{"formula": "PtHgS2", "sg": "P21/c", "xc": "r2SCAN+rVV10", "enthalpy of formation [eV atom⁻¹]": -0.37}
{"formula": "MnPS3", "sg": "C2/m", "xc": "r2SCAN+rVV10", "enthalpy of formation [eV atom⁻¹]": -0.67}